{"formula": "monoclinic SnSi₈C", "sg": "Cm, monoclinic", "case": "neutral silicon vacancy (site 7 of 8), 30-atom cell, from the pure elements", "xc": "HSE06", "remark": "doubtful: it includes the strain energy of another functional's geometry", "formation energy [eV]": 1.57}
{"formula": "HAlSO5", "sg": "C2/c", "case": "neutral Al vacancy, 32-atom cell, from the pure elements", "xc": "BLYP", "remark": "doubtful: it includes the strain energy of another functional's geometry", "formation energy [eV]": 13.29}
{"formula": "rhombohedral ordered InP₀.₃₇₅As₀.₆₂₅", "sg": "R3m, rhombohedral", "case": "neutral phosphorus vacancy (site 2 of 3), 48-atom cell, from the pure elements", "xc": "SevenNet-l3i5 (machine-learned potential)", "formation energy [eV]": 2.09}
{"formula": "W5Mo3", "sg": "P4/mmm", "case": "neutral W vacancy (site 2 of 3), 32-atom cell, Mo-rich", "xc": "PET-OMat-S (machine-learned potential)", "formation energy [eV]": 3.20}